Calculated properties

Ru(0001)-p(2×2)-O (θ = 1/4, hcp sites), N atom (bonded to H and 2 C, and to Ru of the surface; donating an H bond to O) of intact adsorbed HNEt2, θ = 0.99 nm⁻²
functional: RPBE ΔSCF on r2SCAN+rVV10 geometries
remark: not checked against measurements
core-level N 1s binding-energy shift (relative to N bonded to H and 2 C in gaseous HNEt2, after adding the adsorbate-free surface's work function): -0.06 eV

interstitial H near the Al2O3/Ge(001) interface, 0.9 Å into the amorphous Al2O3 from interface 1, the upper (001) face of Ge against Al2O3, bonded to 1 O at charge +1, bonded to 1 O at charge -1
functional: r2SCAN
remark: one site in one model; one charge is only metastable; includes a wider rearrangement of the stack; the H stays a proton, with its electrons on the stack's own atoms; the same calculation in HSE06 missed its lab check
E_t − E_v (+1/0), Ge: 0.38 eV
E_t − E_v (0/-1), Ge: -0.02 eV

a single Si adatom on monolayer 1T-ZrS2
functional: transition-state theory on rev-vdW-DF2 with r2SCAN+rVV10's prefactor
remark: the same calculation in r2SCAN+rVV10 missed its lab check on barriers
k_hop per path along the easiest direction (T = 25 °C): 6200 s⁻¹
k_hop per path along the easiest direction (T = 100 °C): 390000 s⁻¹
k_hop per path along the easiest direction (T = 250 °C): 4.3e+07 s⁻¹
k_hop per path along the easiest direction (T = 400 °C): 5.9e+08 s⁻¹

baddeleyite-type hafnia, defect pair of Sc replacing Hf and C replacing O (ScHf–CO), charge 0, spin 1/2, on the O site with 3 Hf at a mean 2.08 Å, about C1 symmetry, nucleus: Hf with 6 O at 2.01 to 2.29 Å and 1 C at 2.49 Å, 2.49 Å from the atom with the most spin
functional: PBEsol on HSE06 geometries
net unpaired spin inside the atomic Voronoi polyhedron: 0.077 electrons

cyclopentadienyl complex Al(N(CH3)2)2Cp adsorbed on the Al-terminated (100) surface of NiAl
functional: rev-vdW-DF2
remark: this method missed its lab check on binding energies; an adsorbate's ring lies on the surface, and has nearly left its metal
harmonic ΔG_ads at 200 °C, 10 Pa: -2.49 eV
harmonic ΔG_ads at 300 °C, 10 Pa: -2.11 eV
harmonic ΔG_ads at 400 °C, 10 Pa: -1.73 eV

cubic boron nitride, Ni replacing B (NiB), charge +1, spin 1, about Cs symmetry, nucleus: Ni with 4 N at 1.77 Å, part of the defect and with the most spin
functional: DD-PBE0 on HSE06 geometries
remark: transition-metal guests' couplings missed their lab check; much of the isotropic part may be the PAW potential's error; the orbital term is left out, and may be large
Fermi contact term for ⁶¹Ni: 48.0 MHz

atomic nitrogen adsorbed on the Ir(111) surface with 3.1 preadsorbed acetylacetonate ligands per nm², 1.61 nm² cell, acac: acetylacetonate
functional: RPBE//rev-vdW-DF2
remark: the same calculation in rev-vdW-DF2 missed its lab check on clean surfaces; the layer rearranges into a lower form than its reference; the search may have missed a lower arrangement of the layer
formation energy referenced to gas-phase NH3 and H2: 1.28 eV

zinc-blende InP [F-43m], C on P's site next to C on P's site, charge +2, Cs symmetry, local vibrational mode: the highest of 5, mainly a stretch of C-C
functional: r2SCAN
harmonic frequency: 1861 1/cm
vibrational wavenumber in the harmonic approximation using a cell with 64 sites and a single k point: 1875 1/cm
harmonic wavenumber for ¹²C → ¹³C isotopic substitution at both C sites of the defect: 1788 1/cm

copper dialuminide [I4/mcm], Cl-O pair (Cl off-centre on a vacant Al site and interstitial O), θ-phase structure, supercell of 96 sites, pair separation 5.88 Å, no shared host neighbors, Cl with 3 Al neighbors, O with 4 Al neighbors
functional: r2SCAN
V_rel(pair) − ΣV_rel(isolated defects): -0.4 Å^3
maximum displacement d_max of the host atoms: 0.47 Å
partial charge on chlorine from Bader analysis: -1.04 e
minimum Cl-Al distance: 2.39 Å
distance of the chlorine atom from its nominal lattice position: 1.29 Å
partial charge on oxygen from Bader analysis: -1.82 e

F at a subsurface interstitial site of Cu(100), 10.2 F/nm² adlayer (6 per cell), weakest-bound atom placed in its most stable position 2.15 to 4.3 Å beneath the surface, all others adsorbed
functional: RPBE on rescaled rev-vdW-DF2 geometries
remark: the same calculation in rev-vdW-DF2 missed its lab check on pure metals; a host atom moved far off its site; metastable, as a structure with a displaced host atom lies lower
energy referenced to fluorine adsorbed on the surface: 2.35 eV

heterostructure of SiO2 on 4H-SiC with (1-100) substrate orientation, C atom (bonded to 1 C at 1.66 Å and 3 Si at 1.88 to 1.94 Å; bonded to the added C; 1.3 Å into the 4H-SiC from the interface) at C on Si's site (charge 0; 2.0 Å into the 4H-SiC from the interface) in a stack
functional: PBEsol ΔSCF on HSE06 geometries
remark: atoms' shifts narrowly missed their lab check; one small model of the interface
C 1s core-level shift (CLS) referenced to the average binding energy inside the 4H-SiC with the defect absent: 0.68 eV
C 1s binding energy shift due to initial-state effects, relative to the line averaged over the 4H-SiC interior before the defect is introduced: 0.59 eV
C 1s binding energy shift due to final-state effects, relative to the average inside the 4H-SiC with the defect absent: 0.09 eV

Hf2Si2O5N2 with an amorphous structure, reaction Si-N + HBr → Si-Br + H-N of one molecule with one Si-N bond, one reaction site chosen for its low-lying saddle point, scissile bond 1.78 Å, target Si with a first shell of 2 O and 2 N, leaving N with 1 Si and 3 Hf at 98°, 112° and 136° to the scissile bond
functional: PBE0-D3(BJ) on r2SCAN+rVV10 geometries
remark: barely checked against measurements; a learned potential made the glass; other bonds change too; probably about 0.2 eV too low, to judge by coupled cluster on molecules; the search is unsure in glasses with a metal; the highest of 2 saddles; a higher saddle may lie on the way
transition-state energy relative to the gas-phase molecule and pristine glass: 1.87 eV

bixbyite yttria, defect pair of N replacing O and F replacing O (NO–FO), charge state 0
functional: r2SCAN
remark: such values missed their lab check, which had only other elements
yttrium 3d initial-state core-level shift (CLS) in binding energy with respect to the pristine crystal, for the one atom with the lower value among 2 inequivalent types 1.8 Å from the center of the defect: -0.19 eV
initial-state chemical shift of the yttrium 3d binding energy, referenced to the perfect lattice, for the atom with the higher value of 2 distinct kinds lying 1.8 Å from the centre of the defect: -0.12 eV
initial-state Y 3d core-level binding energy shift relative to the pristine crystal for an atom 3.2 Å from the defect center: 0.23 eV
yttrium 3d initial-state core-level shift (CLS) in binding energy with respect to the pristine crystal, for the one atom with the lower value among 2 inequivalent types 3.3 Å from the center of the defect: -0.40 eV
initial-state chemical shift of the yttrium 3d binding energy, referenced to the perfect lattice, for the atom with the higher value of 2 distinct kinds lying 3.3 Å from the centre of the defect: 0.26 eV
initial-state Y 3d core-level binding energy shift relative to the pristine crystal for an atom 3.4 Å from the defect center: -0.35 eV

zinc-blende GaAs [F-43m], Na on Ga's site, net spin 0 μB at charge 0 and 1 μB at charge -1
functional: r2SCAN
remark: the spin is unsure; may be a broken-symmetry spin state; depends on the cell's size; from an extrapolated curve; such values missed their lab check
E_rel (q = 0, from the q = -1 geometry): 0.06 eV
HR factor, q = 0, starting at the q = -1 geometry: 8.2

amorphous indium gallium oxide with an atomic In:Ga ratio of 1:5, O atom (bonded to 1 In and 2 Ga; 3.37 Å from the defect) at an O vacancy (charge 0; the missing O was bonded to 1 In and 2 Ga; nearest metals Ga at 1.6 Å, Ga at 2.1 Å, In at 2.2 Å, Ga at 3.0 Å and Ga at 3.3 Å)
functional: r2SCAN
remark: such values missed their lab check; a learned potential made the glass
¹⁷O quadrupole coupling C_Q (eQV_zz/h): 5.02 MHz
electric field gradient asymmetry parameter: 0.81

β-Si3N4 [P63/m], C on Si's site, net spin 1 μB at charge -1 and 0 μB at charge -2
functional: HSE06 + one-dimensional multiphonon theory
remark: one charge is never the lowest (negative U); from an extrapolated curve; other routes probably dominate; such values missed their lab check badly, and real capture can be far faster
direct nonradiative multiphonon hole capture cross section at T = 300 K, initial charge state -2: 7.8e-19 cm²
direct nonradiative multiphonon hole capture cross section at T = 150 K, initial charge state -2: 1e-18 cm²
direct nonradiative multiphonon hole capture cross section at T = 450 K, initial charge state -2: 1.2e-18 cm²
hole capture coefficient C_p at 300 K by direct multiphonon capture, initial charge state -2: 9.1e-12 cm³/s
local Arrhenius activation energy of the cross-section for capturing a hole at charge -2, near 300 K: 0.01 eV

SiO2(0001) (α-quartz) with a surface hydroxyl density of 9.7 nm⁻² in the form of geminal silanols, etch step (*O)2Si(OH)2 + HF(g) + NH3(g) → (*O)SiF(OH)2 + *OH + NH3(g) (HF breaking the Si-O back bond, with NH3 as the proton's relay), surface unit cell of 1.44 nm²
functional: r2SCAN+rVV10
remark: a proton is already shared or passed in the adsorbed state
ZPVE correction to the pre-reaction co-adsorption energy of both molecules: 0.22 eV

dimolybdenum carbide [Pbcn], dissolved Mn, element-rich limits at μ_i = μ_i(pure element) or where a vacancy formation energy reaches zero, other compounds neglected
functional: RPBE on r2SCAN geometries
remark: the same calculation in r2SCAN missed its lab check; this route is in doubt
Q (V_Mo mechanism, equilibrium, Mo-rich, from the most stable site): 4.86 eV
equilibrium activation energy for diffusion by the Mo vacancy mechanism, relative to its most stable site (C-rich limit): 4.59 eV

diamond-cubic germanium, defect pair of a single vacancy and Ga at a substitutional site (VGe–GaGe), at the measured lattice, charge -2, spin 1/2, about Cs symmetry, nucleus: Ge with 3 Ge at 2.49 to 2.52 Å, with the most spin, mean of 2 alike
functional: r2SCAN on HSE06 geometries
remark: probably depends on the cell's size; sensitive to the k-mesh; the isotropic part lacks core polarization
⁷³Ge Fermi contact hyperfine interaction: -143 MHz
anisotropic ⁷³Ge hyperfine coupling constant b (A∥ = a + 2b): -6.53 MHz

amorphous Ga-Zn oxide (Ga:Zn = 1:5), O atom (neighbours Zn at 1.87 Å (which has 4 O), Zn at 1.91 Å (4 O), Zn at 2.01 Å (4 O), Zn at 2.02 Å (4 O)), defect-free, quenched sample 6
functional: HSE06 ΔSCF on r2SCAN geometries
remark: not checked against measurements; a learned potential made the glass
O 1s BE shift vs. mean O BE of the defect-free film: 0.13 eV

zirconium orthosilicate [I41/amd], O vacancy (VO), μ_tot(q = +2) = 0 μB, μ_tot(q = +1) = 1 μB
functional: HSE06 + one-dimensional multiphonon theory
remark: one charge is never the lowest (negative U); one vibration describes it poorly; other routes probably dominate; such values missed their lab check badly, and real capture can be far faster
direct nonradiative multiphonon hole capture cross section at T = 300 K, initial charge state +1: 9.4e-24 cm²
direct nonradiative multiphonon hole capture cross section at T = 450 K, initial charge state +1: 6.5e-23 cm²
hole capture coefficient C_p at 300 K by direct multiphonon capture, initial charge state +1: 5.6e-17 cm³/s
local Arrhenius activation energy of the cross-section for capturing a hole at charge +1, near 300 K: 0.12 eV

amorphous In-Ga oxide (In:Ga = 1:2), Ga atom (bonded to 4 O; to 5 O without the defect; 2.33 Å from the defect) at an O vacancy with two H 3.5 and 4.1 Å away (charge 0; as two H on metals; the missing O was bonded to 1 In and 2 Ga; the metals nearest to the vacant site are Ga at 2.0 Å, In at 2.0 Å, Ga at 2.3 Å, In at 3.0 Å and In at 3.5 Å)
functional: r2SCAN
remark: not checked against measurements; a learned potential made the glass; with the core hole its sign may differ
ΔE_B(Ga 1s, initial state) with respect to the pristine-film Ga average: 0.42 eV
initial-state Ga 1s core-level shift (CLS) from the same atom's binding energy in the pristine structure: 0.75 eV

A-type lanthana, defect pair of Zr replacing La and Ge replacing La (ZrLa–GeLa), charge state -2
functional: r2SCAN
O Bader charge averaged over 2 atoms located 1.8 Å from the center of the defect: -1.35 e
La Bader charge averaged over 2 atoms located 3.0 Å from the center of the defect: 2.02 e
Bader charge on a single O atom at 3.1 Å from the defect centre: -1.37 e
Bader charge on a single O atom at 3.2 Å from the defect centre: -1.37 e
O Bader charge averaged over 2 atoms located 3.3 Å from the center of the defect: -1.35 e
Bader charge on a single O atom at 3.8 Å from the defect centre: -1.41 e

argutite (germania), defect pair of Si replacing Ge and Ga replacing Ge (SiGe–GaGe), charge 0, spin 1/2, about Cs symmetry, nucleus: Ga with 6 O at 1.89 to 2.08 Å, part of the defect, 2.08 Å from the atom with the most spin
functional: DD-PBE0 on HSE06 geometries
remark: the isotropic part lacks core polarization
isotropic hf interaction constant a of ⁶⁹Ga: -30.1 MHz
b(⁶⁹Ga) (axial hf term, A∥ = a + 2b): -0.59 MHz

AlN(0001), with three F for every four top Al atoms, surface Al atom (bonded to 3 N and F; 1.8 Å below the adsorbate-free surface's top heavy atom; one of 2 alike) beside intact adsorbed NH3, coverage 1.00 per nm²
functional: r2SCAN ΔSCF on r2SCAN+rVV10 geometries
remark: its lab check passed, but had no case like this; the slab has an unscreened polarization field; the slab's own field lowers the top's lines by roughly 0.55 eV against the substrate's; a bond of the surface opens
Al 2p3/2 core-level shift with respect to the substrate line: 0.90 eV
initial-state part of BE(Al 2p3/2) − BE(substrate Al 2p3/2): 0.60 eV

fcc Rh Σ3(111)[1-10] symmetrical tilt grain boundary with Ag solute, areal solute density 1/0.75 nm⁻²
functional: r2SCAN
remark: not checked against measurements; the host has moments that may be an artifact
E_seg^FS (substitutional site in bulk Rh → most stable site on either fracture surface, negative = bound): -1.07 eV

wurtzite-phase Al0.86B0.14N (0001) layer between two grounded N-terminated TiN (111) contacts, 8 cation planes thick, ordered alloy with zigzag chains of the rarer cation, rock-salt TiN strained to fit the film, single domain, at the interface that the polarization points away from
functional: r2SCAN+rVV10
remark: not checked against measurements; an electrode reconstructed; an interface reacted
area-normalised count of contacts from film nitrogen to electrode titanium: 10.8 per nm²
d_min(N_film–Ti_electrode): 1.94 Å
interatomic distance averaged over N(film)···Ti(electrode) contacts: 2.09 Å
area-normalised count of contacts from film boron to electrode titanium: 1.8 per nm²
d_min(B_film–Ti_electrode): 2.47 Å
interatomic distance averaged over B(film)···Ti(electrode) contacts: 2.47 Å

amorphous gallium zinc oxide with an atomic Ga:Zn ratio of 1:2, Zn atom (bonded to 4 O; to 5 O without the defect; 2.87 Å from the defect) at interstitial H (charge -1; as H on metal; nearest metals Zn at 1.6 Å, Zn at 1.7 Å, Zn at 2.9 Å, Zn at 3.1 Å and Ga at 3.2 Å)
functional: HSE06 on r2SCAN geometries
remark: such values missed their lab check; a learned potential made the glass; usually not the lowest form at this charge
zinc-67 quadrupolar coupling C_Q: 9.8 MHz

baddeleyite (zirconium dioxide), defect pair of Ti replacing Zr and N replacing O (TiZr–NO), charge 0, spin 1/2, on the O site with 3 Zr at a mean 2.09 Å, about C1 symmetry, nucleus: Zr with 6 O at 2.03 to 2.28 Å and 1 N at 2.24 Å, 2.24 Å from the atom with the most spin
functional: HSE06
remark: hardly checked against measurements for such a metal; this charge is never the stable one; the isotropic part is numerically unsure by about 3 MHz; the isotropic part lacks core polarization
smallest-magnitude principal value of the ⁹¹Zr hyperfine tensor: 7.81 MHz
A(⁹¹Zr) principal value (middle in magnitude): 8.77 MHz
zirconium-91 principal hyperfine coupling (largest in magnitude): 9.72 MHz

second transition state in the aqueous cleavage of the Si-N bond of SiCl(OH)2-NHSiH3 (a cluster model of nitride with leftover Cl) by H3PO4 with H3O⁺, 3 further explicit waters, etchant at 1 mol/L, its parts already together, associative path; at this point: Si-N breaks
functional: B3LYP-D4/C-PCM
internuclear distance of the scissile Si–N bond to the leaving group: 2.565 Å
unsigned wavenumber of the imaginary mode: 144 1/cm

In-Ga-Zn oxide (amorphous, 3:1:1 metal atomic ratio), O atom (bonded to 4 In; 3.60 Å from the defect) at an O vacancy with one H 2.7 Å away (charge -1; as H on metal; the missing O was bonded to 4 In; the metals nearest to the vacant site are In at 1.9 Å, In at 2.3 Å, In at 2.6 Å, In at 2.7 Å and In at 2.8 Å)
functional: r2SCAN
remark: such values missed their lab check; a learned potential made the glass; it may ionize in a larger cell; metals trap two of the electrons, and in HSE06 such forms are almost never as stable as charge +1
¹⁷O quadrupole coupling C_Q (eQV_zz/h): -1.52 MHz
electric field gradient asymmetry parameter: 0.04

O-site vacancy in the amorphous phase of SnO2, averaged over sites
functional: HSE06 (relaxed in HSE06)
remark: a learned potential made the glass; probably too shallow; leaves out levels buried in the valence band, so may be too shallow; some of its traps are shallow in r2SCAN, and may ionise in a larger cell
filled KS defect level referenced to the conduction-band minimum, charge 0: -1.11 eV